compound; case; functional; remark; result
the gas-phase ligand exchange Sc(Me-amd)3 + BH3 → ScH(Me-amd)2 + BH2N(C(CH3)(NCH3))(CH3); Me-amd: N,N'-dimethylacetamidinate; r2SCAN-D4//ωB97X-D3(BJ); "not checked against measurements; a lower saddle may exist"; singlet TS enthalpy at 298 K with respect to the isolated reactants (step 2 of 2) 6.5 kJ mol⁻¹
gas-phase ligand exchange Ru(MeCp)2 + AlCl3 → Ru(MeCp)Cl + Al(MeCp)Cl2; -; PBE0-D3(BJ)//ωB97X-D3(BJ); not checked against measurements; singlet TS enthalpy at 298 K with respect to the isolated reactants (step 1 of 2) 41.4 kJ mol⁻¹
homogeneous gas reaction in which W(CO)₅ oxidatively adds HBr to afford WHBr(CO)₅; -; r2SCAN-D4//ωB97X-D3(BJ); "the same calculation in ωB97M-V missed its lab check on activation energies; part of the path wasn't followed, so the barrier may be higher"; singlet TS enthalpy at 298 K with respect to the isolated reactants (step 2 of 2) -56.8 kJ mol⁻¹
gas-phase protolysis Pt(MeCp)(CH3)2Cl + HCl → Pt(MeCp)(CH3)Cl2 + CH4; -; r2SCAN-D4//ωB97X-D3(BJ); the same calculation in ωB97M-V missed its lab check on activation energies; singlet TS enthalpy at 298 K with respect to the isolated reactants (step 1 of 2) 107.7 kJ mol⁻¹
gas-phase reaction Mo(CH2CHCH2)Cp(CO)2 + AlH(CH₃)₂ → MoHCp(CO)2 + Al(CH₂CHCH₂)(CH₃)₂; -; ωB97M-V//ωB97X-D3(BJ); not checked against measurements; singlet TS enthalpy at 298 K with respect to the isolated reactants (step 2 of 2) 63.0 kJ mol⁻¹
gas-phase reaction RuCp2 + Si(OCH3)(OSiH3)3 → Ru(CH3O)Cp + Si(OSiH3)3(cyclo[CHCHCHCHCH]); "second reactant: a molecular model of a methoxy group; surface modeled: silica"; r2SCAN-D4//ωB97X-D3(BJ); "not checked against measurements; another of the model's groups binds in the highest saddle, which may lie too low; a lower saddle may exist"; singlet TS enthalpy at 298 K with respect to the isolated reactants (step 1 of 2) 210.4 kJ mol⁻¹
gas-phase reaction Mo(N(CH3)2)4 + cyclo[OSiH2OSiH2] → Mo(OSiH2OSiH2N(CH3)2)(N(CH3)2)3; "second reactant: a molecular model of a siloxane ring of two Si; surface modeled: silica"; ωB97M-V//ωB97X-D3(BJ); "not checked against measurements; part of the path wasn't followed, so the barrier may be higher"; singlet TS enthalpy at 298 K with respect to the isolated reactants (step 2 of 2) -72.5 kJ mol⁻¹
homogeneous gas reaction WF₆ + GeH₂ → W(GeH₂F)F₅ (bond insertion); -; ωB97M-V//ωB97X-D3(BJ); this method missed its lab check on activation energies; singlet TS enthalpy at 298 K with respect to the isolated reactants (step 1 of 2) 18.2 kJ mol⁻¹
ligand redistribution MoO₂Br₂(g) + TiCl₄(g) → MoO₂BrCl(g) + TiBrCl₃(g); -; ωB97M-V//ωB97X-D3(BJ); "not checked against measurements; a lower saddle may exist"; singlet TS enthalpy at 298 K with respect to the isolated reactants (step 1 of 2) 27.3 kJ mol⁻¹
ligand redistribution MoO₂F₂(g) + TiCl₄(g) → MoO₂ClF(g) + TiCl₃F(g); -; PBE0-D3(BJ)//ωB97X-D3(BJ); "not checked against measurements; DFT didn't confirm the whole path; a lower saddle may exist"; singlet TS enthalpy at 298 K with respect to the isolated reactants (step 2 of 2) -14.6 kJ mol⁻¹
the gas-phase protolysis RhF6 + CH3CH2OH → Rh(CH3CH2O)F5 + HF; -; ωB97M-V//ωB97X-D3(BJ); "this method missed its lab check on activation energies; spin-contaminated"; transition-state enthalpy (298 K, doublet, step 2 of 2) relative to infinitely separated reactants 2.4 kJ mol⁻¹
ligand redistribution RuOF₄(g) + Al(CH₃)₂Cl(g) → RuOClF₃(g) + Al(CH₃)₂F(g); -; ωB97M-V//ωB97X-D3(BJ); not checked against measurements; singlet TS enthalpy at 298 K with respect to the isolated reactants (step 2 of 2) -84.8 kJ mol⁻¹
gas-phase reaction PtF₆ + HI → PtF₅I + HF; -; PW6B95-D3(BJ)//ωB97X-D3(BJ); "the same calculation in ωB97M-V missed its lab check on activation energies; one step's saddle wasn't found in DFT; strong spin-orbit coupling is left out"; enthalpy change from the isolated reactants to the transition state of step 2 of 2 on the S = 1 surface at 298 K -169.2 kJ mol⁻¹
the gas-phase protolysis Pt(CH2CHCH2)2 + HI → Pt(CH2CHCH2)I + CH3CHCH2; -; ωB97M-V//ωB97X-D3(BJ); this method missed its lab check on activation energies; singlet TS enthalpy at 298 K with respect to the isolated reactants (step 1 of 2) 31.0 kJ mol⁻¹
ligand redistribution Nb(CH₃)₃F₂(g) + Al(CH₃)₃(g) → Nb(CH₃)₄F(g) + Al(CH₃)₂F(g); -; PW6B95-D3(BJ)//ωB97X-D3(BJ); not checked against measurements; singlet TS enthalpy at 298 K with respect to the isolated reactants (step 2 of 2) 9.0 kJ mol⁻¹
the gas-phase oxidative addition CuCp + SiH2Cl2 → CuH(SiHCl2)Cp; -; r2SCAN-D4//ωB97X-D3(BJ); "the same calculation in ωB97M-V missed its lab check on activation energies; part of the path wasn't followed, so the barrier may be higher"; H(TS) − H(reactants) at 298 K, triplet path, reactants at infinite separation 95.0 kJ mol⁻¹